DFT results

formula; case; functional; remark; 200 K lattice thermal conductivity [W m-1 K-1]; 400 K lattice thermal conductivity [W m-1 K-1]; 600 K lattice thermal conductivity [W m-1 K-1]
AsGa; substitutional Er on the Ga site, uncharged defects, concentration 1×10^20 cm^-3; PBEsol (partly with r2SCAN force constants) + T-matrix and Boltzmann transport; "the same calculation in r2SCAN missed its lab check; from a small supercell, whose images affect the defect strongly"; 23.1; 13.3; 9.44
β-N4Si3; substitutional As on the Si site, 1E20 defects/cm3 of charge -1, As shifted off its lattice site (interstitial-like, adjacent vacancy), no phonon scattering by carriers, direction-averaged; r2SCAN + T-matrix and Boltzmann transport; "this method missed its lab check on dopants that give free carriers; the defect's scattering is probably a little low; may not be converged in the phonon mesh; this method makes the pure crystal's conductivity far too high"; 118; 65.0; 47.0